First-principles data

[rev-vdW-DF2] HfNbO4 in P-4m2, +2% biaxial strain in the (001) plane, other dimensions held (remark: doubtful: the average over energy may be far from the value at the Fermi level itself, and can even change the other way): average DOS within approximately ±0.2 eV of the Fermi level = 0.652 states/eV per atom
[LAK] Mo2W2ScHf in Imm2, #44: average DOS within approximately ±0.2 eV of the Fermi level = 0.644 states/eV per atom
[DFT-PBE] Al2Cu2Co in R3m, #160, +2% biaxial strain in the (0001) plane, other dimensions held: average DOS within approximately ±0.2 eV of the Fermi level = 0.678 states/eV per atom, degree of spin polarisation around EF = -35.94 %, maximum spin magnetic moment on a single atom = 1.089 Bohr magnetons, energy difference ΔE with respect to the unstrained lattice = 8.041 meV/atom, mean in-plane stress σ∥ (positive = tensile) = 4.792 GPa
[DFT (LDA)] AgCuB2C2 in P-3m1, #164: average DOS within approximately ±0.2 eV of the Fermi level = 0.174 states/eV per atom
[DFT-r2SCAN] RuRh2CoAl4 in P4mm, -1.5% biaxial strain in the (001) plane: average DOS within approximately ±0.2 eV of the Fermi level = 0.257 states/eV per atom, energy difference ΔE with respect to the unstrained lattice = 7.472 meV/atom, mean in-plane stress σ∥ (positive = tensile) = -6.391 GPa
[DFT-r2SCAN] lithium auride in Pm-3m, #221, on the lattice of LiHg: average DOS within approximately ±0.2 eV of the Fermi level = 0.205 states/eV per atom, elastic constant C11 = 14.97 GPa, elastic constant C12 = 20.87 GPa, elastic constant C44 = 22.73 GPa
[r²SCAN+D3(BJ)] diindium sulfide in Pn-3m, #224: average DOS within approximately ±0.2 eV of the Fermi level = 0.924 states/eV per atom
[DFT (LDA)] SnSiGe2 in P63mc, -0.8% biaxial strain in the (0001) plane: average DOS within approximately ±0.2 eV of the Fermi level = 0.055 states/eV per atom